Computed values

Sn<sub>6</sub>Ge<sub>5</sub>Si (space group P3m1, no. 156) / LDA / average DOS within approximately ±0.4 eV of the Fermi level: 0.174 states/eV per atom
CdBi<sub>2</sub>PbO<sub>6</sub> (cadmium bismuth lead oxide) (space group R3, no. 146), point defect F<sub>O</sub> (site 1 of 2), 1 in every 24 substituted / SevenNet-l3i5 (machine-learned potential) / substitution energy: -1.69 eV
Cs2SeF4Cl2 (space group I4/m) / HSE06 / theoretical minimum vertical band gap: 3.966 eV / directionally averaged hole effective mass (harmonic mean): 3.314 m_0
NiBi<sub>2</sub>O<sub>6</sub> (nickel bismuth oxide) (space group P4<sub>2</sub>/mnm, no. 136), (0 0 1)-oriented surface, d<sub>slab</sub> = 14.7 Å / LDA (remark: doubtful: it includes the strain energy of another functional's geometry) / surface energy σ: 1.18 J m⁻²
Bi2Se2Te (space group R3m), sheet, 2 layers / PET-OMat-S+D3(BJ) (machine-learned potential) / cleaving energy: 0.39 J m⁻²
RbSbS<sub>2</sub> (space group P-1, no. 2), point defect N<sub>S</sub> (site 4 of 4), 1 in every 16 substituted / vdW-DF2 / net magnetic moment of the simulation cell (spin only): 1.002 μ_B / largest on-site spin moment: 0.253 μ_B
LaAuIn5 (space group P4/mmm), neutral La-on-In antisite (12-fold site), 28-atom cell / r2SCAN / average nearest-neighbor outward relaxation at the defect site: 0.023 angstrom / maximum atomic displacement in the host lattice: 0.142 angstrom
Pb<sub>2</sub>STe (space group R-3m, no. 166), neutral point defect Pb<sub>S</sub>, 32-atom simulation cell / r2SCAN / average nearest-neighbor outward relaxation at the defect site: 0.104 angstrom / maximum atomic displacement in the host lattice: 0.134 angstrom